Within r2SCAN, the (112) surface plane of Nb1 S1 V2 (Cmcm) is found to have a surface energy of 1.97 J/m2.